Formula  Space group  Method  Remark  Result
Na2(SH)I  P21/m  DFT (r2SCAN)  -  calculated smallest direct gap 4.21 eV; calculated SOC-corrected band gap 3.95 eV
NaAgMnI4  I-4  hybrid DFT (HSE06)  -  calculated smallest direct gap 3.71 eV; calculated SOC-corrected band gap 3.48 eV
CsTl2ZnCl5  I4/mcm  hybrid DFT (HSE06)  -  calculated smallest direct gap 4.38 eV; calculated SOC-corrected band gap 4.11 eV; calculated lowest direct energy gap with spin–orbit effects 4.11 eV
NaSmSe2  R-3m  hybrid DFT (HSE06)  4f levels left out  calculated smallest direct gap 3.44 eV
LiBa2PuO6  Fm-3m  r2SCAN+U  -  calculated smallest direct gap 2.20 eV; calculated SOC-corrected band gap 1.65 eV
CsRb(O2)2  C2/m  hybrid DFT (HSE06)  -  calculated smallest direct gap 2.25 eV
LiVN2  I-42d  hybrid DFT (HSE06)  -  calculated smallest direct gap 2.68 eV; calculated SOC-corrected band gap 2.26 eV
Na3Cu(CO3)(PO4)  P2_1/m  hybrid DFT (HSE06)  -  calculated smallest direct gap 4.12 eV